Computed values

Compound & Space group & System & Functional & Remark & Yttrium-89 principal hyperfine coupling closest to zero [MHz] & Intermediate-magnitude principal component of A(⁸⁹Y) [MHz] & Yttrium-89 principal hyperfine coupling of greatest magnitude [MHz] \\
\hline
cubic O$_{3}$Y$_{2}$ & - & H-H pair (H$_{\mathrm{i}}$–H$_{\mathrm{i}}$), charge -1, spin 1/2, about C3 symmetry, nucleus: Y with 6 O at 2.27 to 2.31 Å, 4.36 Å from the atom with the most spin, mean of 3 alike & hybrid DFT (HSE06) & this charge is never the stable one; the isotropic part lacks core polarization & -2.40 & -2.43 & -3.73 \\
HfZrO4 & Pc & W on Hf's site next to Y on Zr's site, polar orthorhombic phase, Hf and Zr in alternate (001) planes, charge -1, spin 1, about C1 symmetry, nucleus: Y with 8 O at 2.18 to 3.06 Å, part of the defect, 3.74 Å from the atom with the most spin & hybrid DFT (HSE06) & hardly checked against measurements for such a metal; the isotropic part lacks core polarization & -0.02 & -0.18 & -0.41 \\
sapphire (Al$_{2}$O$_{3}$) & - & Y-O pair (Y$_{\mathrm{Al}}$–O$_{\mathrm{i}}$), charge +2, spin 1, about C1 symmetry, nucleus: Y with 8 O at 2.07 to 2.96 Å, part of the defect, 4.21 Å from the atom with the most spin & hybrid DFT (HSE06) & the isotropic part lacks core polarization & -1.53 & -2.10 & -5.37 \\
A-type La$_{2}$O$_{3}$ & - & Y-O pair (Y$_{\mathrm{La}}$–O$_{\mathrm{i}}$), charge -1, spin 1/2, about Cs symmetry, nucleus: Y with 7 O at 2.17 to 3.03 Å, part of the defect, 2.17 Å from the atom with the most spin & hybrid DFT (HSE06) & this charge is never the stable one; the isotropic part lacks core polarization & 0.10 & 2.64 & 2.79 \\